First-principles data

crystal & symmetry & method & calculated band gap [eV] \\
\hline
Li$_2$TlGe & Fm-3m, cubic & DFT (r2SCAN) & 0.0 \\